Computed values

Formula; Theory; Separation work [J/m²]; Shortest nearest-neighbor distance across the interface [Å]; Dipole potential step across the interface [eV]
CdBr2(0001) (P6_3mc) [4H polytype]/NiCl2(0001) (R-3m); r2SCAN+rVV10; 0.188; 3.59; 0.0275